PBEsol on HSE06 geometries gives Pt on Mg's site in MgO (Fm-3m) (charge 0, spin 1, about Oh symmetry, nucleus: Mg with 6 O at 2.02 to 2.11 Å, 4.25 Å from the atom with the most spin, mean of 6 alike) (remark: the isotropic part lacks core polarization) a ²⁵Mg Fermi contact term a_iso of -2.92 MHz and a ²⁵Mg axial hyperfine parameter b (A∥ = a + 2b) of -0.28 MHz.